DFT results

Compound; Space group; System; Method; Remark; Result
bixbyite dysprosium(III) oxide; -; P in an interstitial position (P_i); r²SCAN; -; "distance between P and its nearest neighbor O in the +5 charge state 1.55 Å; distance between P and its nearest neighbor O in the +3 charge state 1.61 Å; distance between P and its nearest neighbor O in the +1 charge state 1.68 Å; distance between P and its nearest neighbor Dy in the -3 charge state 2.47 Å"
Br/Cu(111) with 18.2 Br atoms nm⁻² adsorbed on the originally clean surface; -; 0.66 nm² cell; r2SCAN+rVV10; a rebuilt layer, which a real surface needn't reach; "average Bader charge, before surface modification, on surface Cu atoms that receive 2 added Br -0.03 e; mean net atomic charge (Bader) after modification, surface Cu with 2 added Br neighbors 0.27 e; mean d(Cu–Cu) of intact back bonds, pre-modification, surface Cu receiving 2 added Br 2.511 Å; post-modification average Cu–Cu back-bond distance (unbroken bonds) at surface Cu sites with 2 added Br 2.538 Å"
HNMe2 adsorbed on hydroxylated hexagonal La2O3(0001), with 10.0 OH per nm²; -; coverage 0.83 per nm², intact; r2SCAN+rVV10; "not checked against measurements; one of several forms of this termination; the surface is metastable, as it has a lower form; a bond of the surface opens"; adsorption energy E_ads (negative = exothermic) -0.85 eV
InGaZnO4 in the amorphous state; -; "O atom (bonded to 3 In and 1 Zn; 3.41 Å from the defect) at interstitial H (charge -1; as a hydroxyl; nearest metals Zn at 2.6 Å, Zn at 2.7 Å, In at 2.7 Å, Ga at 3.1 Å and Ga at 3.3 Å)"; r²SCAN; "such values missed their lab check; a learned potential made the glass; metals trap two of the electrons, and in HSE06 such forms are almost never as stable as charge +1; includes a lasting rearrangement of the glass"; "nuclear quadrupole coupling constant C_Q of ¹⁷O 0.82 MHz; EFG asymmetry parameter η 0.57"
krypton–tantalum neutral-atom pair in isolation; -; lowest electronic state found, relative to the separate atoms; scalar-relativistic LDA; "not checked against measurements; lacks spin-orbit coupling, which matters here"; "pair interaction energy at an interatomic distance of 1.1 Å 139.1 eV; pair interaction energy at an interatomic distance of 1.2 Å 91.68 eV; pair interaction energy at an interatomic distance of 1.3 Å 60.81 eV; pair interaction energy at an interatomic distance of 1.4 Å 40.64 eV; pair interaction energy at an interatomic distance of 1.5 Å 27.05 eV; pair interaction energy at an interatomic distance of 1.6 Å 17.95 eV"
nitrided SiO2 on Si0.75Ge0.25(110) strained to Si; -; "O atom (bonded to 2 Si at 1.62 to 1.66 Å with an angle of 135°; 0.2 Å into the amorphous SiO2 from the interface) in a stack"; r2SCAN ΔSCF on HSE06 geometries; "atoms' shifts narrowly missed their lab check; one small model of the interface"; core-level shift (CLS) of O 1s from its mean binding energy at interior sites of the amorphous SiO2 -0.99 eV
gaseous In(acac)3; -; name: tris(acetylacetonato)indium; ωB97M-V//ωB97X-D3(BJ); -; "carbon 2p content of the orbital containing the added electron in the relaxed negative ion 63 %; oxygen 2p content of the orbital containing the added electron in the relaxed negative ion 22 %; hydrogen 1s content of the orbital containing the added electron in the relaxed negative ion 9 %; share of the attached electron's orbital in the relaxed anion not accounted for by the isolated atoms' occupied shells 5 %; rms radius of the added electron's orbital at the anion equilibrium geometry 2.1 Å"
[Pt(H2O)4]²⁺ + C3H3N2⁻ = [Pt(C3H4N2)(OH)(H2O)2]⁺ + H2O (aqueous); -; ligand, in any protonation state: imidazole; ωB97M-V/SMD//B3LYP-D4 with 12 explicit outer waters plus a DLPNO-CCSD(T) correction found without them; "the same calculation in ωB97M-V/SMD missed its lab check; the method's mean absolute error on like measurements is 2.3 log units"; log stability constant (log₁₀ K) at 25 °C 27.9
amorphous SiO2 with 4.1 OH per 100 Å² of surface; -; "reaction O-H* + Hf(MeCp)2Me(OMe) → O-Hf(MeCp)2Me* + MeOH (Hf(MeCp)2Me(OMe) = methoxo(methyl)bis(methylcyclopentadienyl)hafnium) at a full inhibitor layer of bis(dimethylamino)dimethylsilane (bound by SiMe2(NMe2)2 + H* → SiC4H12N* + C2H7N; 2.1 per nm²), less one molecule per cell,, 1.45 nm² cell"; HSE06-D3(BJ)//r2SCAN+rVV10; "not checked against measurements; one patch of a glass that a learned potential made; the reference layer relaxed to a lower form; the slab has a lower form"; "transition-state energy referenced to the reactants at infinite separation -0.26 eV; activation energy E_a referenced to the adsorbed state 0.77 eV; shift of the transition-state energy by the inhibitor, inhibited less uninhibited surface, each at its best site 0.68 eV; reaction energy before product desorption, relative to the separated reactants -0.50 eV; energy of the separated products relative to the separated reactants -0.55 eV"
CuPd; No. 221; γ-line for a rigid shift of 1/2[1-11] on the (110) plane; PBEsol on r2SCAN geometries; not checked against measurements; "γ_usf with in-plane atomic positions held fixed and relaxation along the plane normal 484 mJ/m²; γ-surface energy at the full slip vector, atoms relaxed only perpendicular to the slip plane 158 mJ/m²"
polar orthorhombic (Pca21) ZrO2 with Cd on 3.12% of the cation sites and compensating vacancies on 1.56% of the O sites; -; stress-free, one quasi-random Zr31CdO63 cell; r2SCAN+rVV10; -; "Z*(Cd), mean 2.50 e; Z*(Zr), mean 5.35 e; Z*(O), mean -2.67 e"
pristine W(110); -; "reaction MoO2Cl2 → MoO2Cl* + Cl* at a full inhibitor layer of butanal (bound by butanal → C4H7O* + ½ H2; 4.0 per nm²), 1.48 nm² cell"; r2SCAN+rVV10; not checked against measurements; "transition-state energy referenced to the reactants at infinite separation -0.66 eV; activation energy E_a referenced to the adsorbed state 0.96 eV; reaction energy before product desorption, relative to the separated reactants -1.39 eV"
ZrO2 with the monoclinic P21/c crystal structure; -; clamped to the polar phase's (001) plane at -3% biaxial strain, in its own lowest orientation; HSE06 on r2SCAN+rVV10 geometries; not checked against measurements; energy relative to the polar o-phase (Pca2_1) film -49.7 meV per formula unit
amorphous InGaO_x (In/Ga = 2/1); -; "In atom (bonded to 6 O; 3.59 Å from the defect) at an O vacancy (charge 0; the missing O was bonded to 4 In; nearest metals In at 1.9 Å, In at 2.1 Å, In at 2.2 Å, In at 2.6 Å and In at 3.6 Å)"; LAK on r2SCAN geometries; "such values missed their lab check, which had only other elements; a learned potential made the glass; it may ionize in a larger cell"; ¹¹⁵In quadrupole coupling C_Q (eQV_zz/h) -132 MHz
wurtzite AlN alloyed with Ca and Ti at 12.5% and 12.5% of the cation sites, respectively; -; stress-free, one quasi-random Al36Ca6Ti6N48 cell, single domain; r²SCAN; not checked against measurements; "elastic stiffness C11 309 GPa; elastic stiffness C12 138 GPa; elastic stiffness C13 113 GPa; elastic stiffness C33 267 GPa; elastic stiffness C44 95 GPa"
Ta(CH3)2Cl* → Ta(CH3)2* + Cl* on the Al-terminated Al3Ta(110) surface; -; -; rev-vdW-DF2; this method puts whole depositions too far uphill; reaction energy at infinite separation of the adsorbed species 0.26 eV